Calculated properties

When the initial uptake of bis(ethylcyclopentadienyl)ruthenium after the inhibitor acetic acid (100 Pa; a full layer wherever it stays) on bare Ru(0001) versus methylated amorphous SiO2 (a model of SiOCH), with 2.8 Si-CH3 and 1.4 OH per nm² (precursor at 10 Pa) is calculated with transition-state theory on r²SCAN+rVV10 (no better than guessing on published processes) (remark: this method missed its lab check on sticking probabilities; first steps on ideal surfaces, not a film's selectivity; one patch of a glass that a learned potential made; the slab may have a lower form; this approach missed its lab check on selectivity; uptake on Ru(0001) is rough), the log10 of the Ru(0001)/SiOCH uptake rate ratio at 150 °C is -9.9, the log10 of the Ru(0001)/SiOCH uptake rate ratio at 250 °C is -9.1 and the log10 of the Ru(0001)/SiOCH uptake rate ratio at 350 °C is -8.5.